Calculated properties

According to RPBE//rev-vdW-DF2, the reaction Ni(acac)2* → Ni(acac)* + acac* on Al/Ni-terminated NiAl(110) precovered with 7.3 CH3 per nm² (1.64 nm² cell, acac: acetylacetonate) (remark: the layer rearranges into a higher form than its reference, and a lower one may exist; getting through the layer probably has a higher barrier; DFT didn't follow the whole path) has a TS energy vs. gas-phase reactant of 2.52 eV.

According to r2SCAN+rVV10//rev-vdW-DF2, Si$_{3}$H$_{8}$(ads) → SiH$_{3}$SiHSiH$_{3}$(ads) + H(ads) on WSi$_{2}$(112) (tetragonal, Si termination, Br precoverage 6.4 nm⁻²) (cell cross-section 1.24 nm^2) (remark: the same calculation in rev-vdW-DF2 missed its lab check on clean surfaces' barriers; the layer has a lower arrangement that the search missed; the surface itself rearranges; the layer rearranges into a higher form than its reference, and a lower one may exist) has a TS energy vs. gas-phase reactant of 0.56 eV and a transition-state destabilisation relative to the clean surface, both energies referenced to the gas (positive = less stable) of 0.76 eV.